DFT results

crystal, symmetry, system, theory, remark, surface energy γ [J/m^2], measured
PtNiSi2(100) slab, Pmn2_1, t_film = 10.6 Å, WC, -, 1.96, -
PdNiGeSi(110) slab, Pmm2, t_film = 7.0 Å, GGA-PBEsol, -, 0.97, -
TiNbO4(010) slab, Cmmm, t_film = 13.7 Å, SevenNet-l3i5 (machine-learned potential), -, 0.51, -
TaTiO4(010) slab, Cmmm, t_film = 3.4 Å, LDA, doubtful: it includes the strain energy of another functional's geometry, 1.22, -
ScAuSi(11-20) slab, P-6m2, t_film = 8.4 Å, PET-OMAD-S (machine-learned potential), -, 1.54, -
Hf2Zr2C3N(11-20) slab, R-3m, t_film = 8.2 Å, LDA, doubtful: it includes the strain energy of another functional's geometry, 3.79, -
Cr2CO, P-6m2, "(11-20) surface, 4.1 Å film", AM05, doubtful: it includes the strain energy of another functional's geometry, 2.45, -
InGaAlN3(100) slab, P2_1, t_film = 9.8 Å, GGA-PBEsol, -, 1.72, -
RhPt(10-10) slab, R-3m, t_film = 5.5 Å, r²SCAN, -, 2.19, -
AgGaNBr(11-20) slab, R3m, t_film = 10.0 Å, LDA, doubtful: it includes the strain energy of another functional's geometry, 0.49, -
zinc blende aluminium arsenide(110) slab, F-43m, t_film = 8.0 Å, r²SCAN, -, 0.85, -
alpha-quartz-type carbon dioxide(0001) slab, -, t_film = 4.6 Å, PET-MAD-S 1.6 (machine-learned potential), -, -0.90, -
titanium monosilicide (TiSi), Cmmm, "(100) face, t_film = 7.2 Å", PET-OMat-S (machine-learned potential), -, 1.48, -
MgCuSn, F-43m, "(110) surface, 8.7 Å film", LDA, doubtful: it includes the strain energy of another functional's geometry, 1.12, -
wurtzite zinc monoselenide(10-10) slab, -, t_film = 3.5 Å, LDA, doubtful: it includes the strain energy of another functional's geometry, 0.40, "ZnSe (F-43m): surface energy = 0.6 J/m² ((110) face, fracture energy, fracture experiments)"
ScAlN2, I41/amd, "(001) surface, 8.4 Å film", RPBE, doubtful: it includes the strain energy of another functional's geometry, 1.06, -
CdAs(001) slab, Pbca, t_film = 12.2 Å, SevenNet-l3i5+D3(BJ) (machine-learned potential), -, 0.60, -
Sr2TiSnO6(100) slab, I4/m, t_film = 5.6 Å, rigid-ion Morse (force field), doubtful, 1.43, -
TiGeO4, Cmmm, "(010) surface, 9.8 Å film", GGA-PBEsol, doubtful: it includes the strain energy of another functional's geometry, 1.23, -
IrCuAl2, Cmme, "(110) surface, 8.7 Å film", GGA-PBE, -, 1.58, -
columbite-type tin(IV) oxide(100) slab, -, t_film = 9.5 Å, r²SCAN, -, 1.94, -
Ge2SiC(100) slab, Pmn2_1, t_film = 7.7 Å, r2SCAN+SOC, doubtful: it includes the strain energy of another functional's geometry, 1.32, -
TaNbP2, Pc, "(010) surface, 18.7 Å film", PET-OMAD-S (machine-learned potential), -, 2.42, -
rock salt lead monoselenide(001) slab, -, t_film = 12.5 Å, LDA, -, 0.31, -
GeSiO4(001) slab, P2_1, t_film = 21.4 Å, PBEsol+D3(BJ), doubtful: it includes the strain energy of another functional's geometry, 1.67, -
nickel (Ni), Fm-3m, "(001) face, t_film = 15.8 Å", r²SCAN, -, 2.55, Ni (Fm-3m): mean surface energy = 1.86 J/m²
CuAuSn, I4/mmm, "(001) surface, 6.5 Å film", LDA, doubtful: it includes the strain energy of another functional's geometry, 0.83, -
PtSeTe, P-3m1, "(10-10) surface, 10.2 Å film", r²SCAN, doubtful: it includes the strain energy of another functional's geometry, 0.52, -
In2GaAl2P5(11-20) slab, R3m, t_film = 4.0 Å, PET-OMat-S (machine-learned potential), -, 0.55, -
TiRh, R-3m, "(11-20) surface, 7.3 Å film", vdW-DF-cx, doubtful: it includes the strain energy of another functional's geometry, 2.24, -
HfZrNbN3, P21/m, "(100) surface, 16.7 Å film", MACE-MPA-0 (machine-learned potential), -, 2.23, -
rock salt tin antimonide(001) slab, Fm-3m, t_film = 9.3 Å, PET-OMat-S (machine-learned potential), -, 0.24, -